Task: estimate the r2SCAN result for O interstitial near the o-Hf0.5Zr0.5O2(100)/a-SiO2 interface (0.8 Å past interface 2 into the amorphous SiO2, for q = +2 bound to 1 O + 1 Si, for q = -2 bound to 1 Hf + 2 Si) (remark: one site in one model; a metastable level in HSE06; not converged with the cell's size; the same calculation in HSE06 missed its lab check).
Answer: position of the -1/-2 level above the valence-band top of orthorhombic Hf0.5Zr0.5O2 1.62 eV